Simulation summary

| Formula | Symmetry | Method | Remark | First plasmon energy Ep (best-conducting or mean polarisation) [eV] |
|---|---|---|---|---|
| BiSb | R-3m, rhombohedral | r2SCAN, for the best-conducting or the mean polarisation | above a zero of ε1 at 0.18 eV that is too damped to count | 14.48 |
| YTe2S | Cmcm, orthorhombic | r2SCAN+rVV10, for the best-conducting or the mean polarisation | - | 17.17 |
| Ba2Zn | I4/mmm, tetragonal | r2SCAN+rVV10, for the best-conducting or the mean polarisation | - | 7.58 |
| Ba2TiNbO6 | Fm-3m, cubic | r2SCAN, for the best-conducting or the mean polarisation | - | 1.55 |